DFT results

Compound; Functional; Remark; Result
amorphous As25Sn7Se68; r²SCAN with HSE06's shift; a learned potential made the glass; refractive index at 1550 nm 2.789
amorphous 49ZnO–22GeO2–17HfO2–12SnO2 (mol%); r²SCAN+rVV10; a learned potential made the glass; density 6.34 g/cm³